Simulation summary

We ran r2SCAN on Hf$_3$ZrNb$_2$Al$_2$ [P-6m2] and found that its ΔH$_f$ is -0.14 eV/atom.

We ran B3LYP on CaGe$_3$Se$_4$ [R3m] and found that its ΔH$_f$ is -0.73 eV/atom.

We ran r2SCAN+D4 on Y$_2$HPO$_2$ [Cmcm] and found that its ΔH$_f$ is -2.56 eV/atom.

When LaNiO2(AsO4) [P21/m] is calculated with r2SCAN, the ΔH$_f$ is -1.90 eV/atom.

We ran r2SCAN+rVV10 on W$_4$B$_4$Se$_{11}$S [P-3m1] and found that its ΔH$_f$ is -0.47 eV/atom.

When Cu$_2$Mg$_5$Cd$_3$I$_{18}$ [P321] is calculated with r2SCAN+rVV10, the ΔH$_f$ is -0.90 eV/atom.

When Pb7Sb2F20 [C2/m] is calculated with r2SCAN+rVV10, the ΔH$_f$ is -2.56 eV/atom.

When Ta$_3$W$_4$Si$_{14}$ [C222] (no spin) is calculated with r2SCAN+rVV10, the ΔH$_f$ is -0.35 eV/atom.